Cu9FeZn2 (P4/mmm) / PET-OMat-S (machine-learned potential) / elastic constant C44 71.25 GPa / Poisson's ratio (Hill average) 0.355 / longitudinal speed of sound in a polycrystal 4.667 km/s / transverse speed of sound in a polycrystal 2.211 km/s / elastic Debye temperature 321.8 K
Ge2Os2Sc (I4/mmm) / MACE-MPA-0 (machine-learned potential) / elastic constant C44 21.20 GPa / Poisson's ratio (Hill average) 0.394 / longitudinal speed of sound in a polycrystal 4.326 km/s / transverse speed of sound in a polycrystal 1.808 km/s / elastic Debye temperature 235.1 K
Pt2AgCuAl6 (P3m1) / MACE-MPA-0 (machine-learned potential) / elastic constant C44 46.13 GPa / Poisson's ratio (Hill average) 0.318 / longitudinal speed of sound in a polycrystal 4.878 km/s / transverse speed of sound in a polycrystal 2.520 km/s / elastic Debye temperature 331.5 K
CsF6LuZn (P312), on the lattice of CsScZnF6 / PET-MAD-S 1.6+D3(BJ) (machine-learned potential) / elastic constant C44 15.84 GPa / Poisson's ratio (Hill average) 0.402 / longitudinal speed of sound in a polycrystal 3.398 km/s / transverse speed of sound in a polycrystal 1.377 km/s / elastic Debye temperature 176.0 K
CdS2SeZn2 (R3m) / PET-OMAD-S (machine-learned potential) / elastic constant C44 21.59 GPa / Poisson's ratio (Hill average) 0.327 / longitudinal speed of sound in a polycrystal 4.485 km/s / transverse speed of sound in a polycrystal 2.273 km/s / elastic Debye temperature 270.9 K
Co2Sn3 (P63/mmc) / PET-OMat-S (machine-learned potential) / elastic constant C44 62.68 GPa / Poisson's ratio (Hill average) 0.324 / longitudinal speed of sound in a polycrystal 4.200 km/s / transverse speed of sound in a polycrystal 2.143 km/s / elastic Debye temperature 268.5 K
HgCd6Se5Te2 (R3m) / PET-MAD-S 1.6 (machine-learned potential) / elastic constant C44 13.21 GPa / Poisson's ratio (Hill average) 0.348 / longitudinal speed of sound in a polycrystal 3.298 km/s / transverse speed of sound in a polycrystal 1.592 km/s / elastic Debye temperature 170.2 K
Pd3Si (Pm-3m) / HSE06 hybrid DFT / elastic constant C44 84.72 GPa / Poisson's ratio (Hill average) 0.339 / longitudinal speed of sound in a polycrystal 5.302 km/s / transverse speed of sound in a polycrystal 2.615 km/s / elastic Debye temperature 361.9 K
Cs2GeClBr5 (I4mm) / PET-OMat-S (machine-learned potential) / elastic constant C44 4.62 GPa / Poisson's ratio (Hill average) 0.292 / longitudinal speed of sound in a polycrystal 1.826 km/s / transverse speed of sound in a polycrystal 0.990 km/s / elastic Debye temperature 98.41 K
In4SnTe4 (Pa-3) / DFT (PBEsol) / elastic constant C44 14.81 GPa / Poisson's ratio (Hill average) 0.380
NiOs2W (P4/mmm) / MACE-MPA-0 (machine-learned potential) / elastic constant C44 181.6 GPa / Poisson's ratio (Hill average) 0.301 / longitudinal speed of sound in a polycrystal 5.404 km/s / transverse speed of sound in a polycrystal 2.883 km/s / elastic Debye temperature 400.8 K
CoCu2Pt2 (P-3m1) / MACE-MPA-0 (machine-learned potential) / elastic constant C44 61.87 GPa / Poisson's ratio (Hill average) 0.327 / longitudinal speed of sound in a polycrystal 4.602 km/s / transverse speed of sound in a polycrystal 2.334 km/s / elastic Debye temperature 325.8 K
Cd6HgSe7 (R3m) / PET-OMAD-S+D3(BJ) (machine-learned potential) / elastic constant C44 11.37 GPa / Poisson's ratio (Hill average) 0.391 / longitudinal speed of sound in a polycrystal 3.454 km/s / transverse speed of sound in a polycrystal 1.462 km/s / elastic Debye temperature 163.4 K
Ag4In (R-3m) / MACE-MPA-0 (machine-learned potential) / elastic constant C44 15.02 GPa / Poisson's ratio (Hill average) 0.393 / longitudinal speed of sound in a polycrystal 3.064 km/s / transverse speed of sound in a polycrystal 1.288 km/s / elastic Debye temperature 161.4 K
Ti2Ag5 (I4/mmm) / EAM (force field) / elastic constant C44 47.40 GPa / Poisson's ratio (Hill average) 0.364 / longitudinal speed of sound in a polycrystal 3.994 km/s / transverse speed of sound in a polycrystal 1.848 km/s / elastic Debye temperature 239.0 K
AlSnTa4 (I422) / PET-OMAD-S (machine-learned potential) / elastic constant C44 85.45 GPa / Poisson's ratio (Hill average) 0.324 / longitudinal speed of sound in a polycrystal 4.434 km/s / transverse speed of sound in a polycrystal 2.264 km/s / elastic Debye temperature 288.3 K
Mn6Zn7 (R-3m) / MACE-MPA-0 (machine-learned potential) (remark: not the ground state) / elastic constant C44 27.47 GPa / Poisson's ratio (Hill average) 0.246 / longitudinal speed of sound in a polycrystal 3.970 km/s / transverse speed of sound in a polycrystal 2.305 km/s / elastic Debye temperature 315.9 K
AsBa (P63/mmc) / MACE-MPA-0 (machine-learned potential) / elastic constant C44 21.99 GPa / Poisson's ratio (Hill average) 0.282 / longitudinal speed of sound in a polycrystal 3.763 km/s / transverse speed of sound in a polycrystal 2.074 km/s / elastic Debye temperature 208.2 K
Au2HgSc3 (P4/mmm) / PET-OMat-S (machine-learned potential) / elastic constant C44 43.83 GPa / Poisson's ratio (Hill average) 0.332 / longitudinal speed of sound in a polycrystal 3.700 km/s / transverse speed of sound in a polycrystal 1.857 km/s / elastic Debye temperature 226.8 K
Bi2GeSe2Te2 (R-3m) / PET-OMAD-S (machine-learned potential) (remark: doubtful: it relaxed to a cell whose proportions differ from the given one's by over 8%) / elastic constant C44 16.50 GPa / Poisson's ratio (Hill average) 0.393 / longitudinal speed of sound in a polycrystal 2.731 km/s / transverse speed of sound in a polycrystal 1.146 km/s / elastic Debye temperature 128.1 K
CdCr2O6Sn (R3) / r2SCAN meta-GGA / elastic constant C44 92.87 GPa / largest spin moment on one atom 2.603 μB / Poisson's ratio (Hill average) 0.300 / longitudinal speed of sound in a polycrystal 6.905 km/s / transverse speed of sound in a polycrystal 3.690 km/s / elastic Debye temperature 551.2 K
CsCuSe (P63/mmc), on the lattice of TlCuSe / PET-OMAD-S (machine-learned potential) / elastic constant C44 38.92 GPa / Poisson's ratio (Hill average) 0.285 / longitudinal speed of sound in a polycrystal 4.416 km/s / transverse speed of sound in a polycrystal 2.421 km/s / elastic Debye temperature 283.4 K
BGaIn2Sb4 (I-42m) / DFT (PBEsol) / elastic constant C44 35.48 GPa / Poisson's ratio (Hill average) 0.279 / Vickers hardness (empirical estimate) 4.197 GPa / longitudinal speed of sound in a polycrystal 3.938 km/s / transverse speed of sound in a polycrystal 2.179 km/s / elastic Debye temperature 237.2 K
InZr3 (P63/mmc) / MACE-MPA-0 (machine-learned potential) / elastic constant C44 44.67 GPa / Poisson's ratio (Hill average) 0.336 / longitudinal speed of sound in a polycrystal 4.511 km/s / transverse speed of sound in a polycrystal 2.240 km/s / elastic Debye temperature 265.1 K